{"formula": "CuLaO2", "sg": "P6_3/mmc, #194", "xc": "SevenNet-0 (machine-learned potential)", "G_VRH [GPa]": 23.76, "aggregate Young's modulus Y (VRH) [GPa]": 65.89, "elastic constant C11 [GPa]": 139.3, "elastic constant C12 [GPa]": 67.41, "elastic constant C13 [GPa]": 71.18, "elastic constant C33 [GPa]": 182.2}